Calculated properties

When a neutral vacant O site (Va_O) (site 5 of 6) in Sn₉Si₃O₁₆ [C222, orthorhombic] (28-atom simulation cell, with respect to the elemental phases) is calculated with PBEsol, the formation energy is 3.6 eV. When a neutral Ge-on-Si antisite defect (Ge_Si) in Ge₃SiO₈ [C2/m, monoclinic] (48-atom simulation cell, with respect to the elemental phases) is calculated with r2SCAN, the formation energy is 3.1 eV. When a neutral O interstitial in Te11Se [P1] (36-atom cell, Te-rich) is calculated with r2SCAN (remark: doubtful: it includes the strain energy of another functional's geometry), the formation energy is -0.2 eV. We ran LDA on a neutral vacant Al site (Va_Al) (site 2 of 2) in Al₂In₃As₅ [R3m, rhombohedral] (40-atom simulation cell, with respect to the elemental phases) (remark: doubtful: it includes the strain energy of another functional's geometry) and found that its formation energy is 3.5 eV. We ran PBEsol on neutral O in an interstitial position (Oᵢ) in AlSc₃N₄ [Pm-3m, cubic] (32-atom simulation cell, with respect to the elemental phases) and found that its formation energy is 1.0 eV. When a neutral P-on-Ga antisite defect (P_Ga) in AlGaP₂ [P3m1, trigonal] (36-atom simulation cell, with respect to the elemental phases) is calculated with PBEsol, the formation energy is 2.5 eV. We ran PBE on a neutral vacant In site (Va_In) in H₂InCrO₄ [Pm, monoclinic] (32-atom simulation cell, with respect to the elemental phases) and found that its formation energy is 3.3 eV. We ran PBEsol on a neutral vacant S site (Va_S) (next to 1 Cd and 3 Hg) in ZnHgCd₂S₄ [P3m1, trigonal] (32-atom simulation cell, with respect to the elemental phases) and found that its formation energy is 1.7 eV.